DFT results

Crystal	Symmetry	Method	Remark	E$_{f}$ [eV/atom]
Ge$_{4}$N$_{4}$SO	Cm	DFT (r2SCAN)	doubtful: two programs disagree under PBEsol	-0.46
Rb₂AgCuTe₂	P6̄m2	hybrid DFT (HSE06)	-	-0.74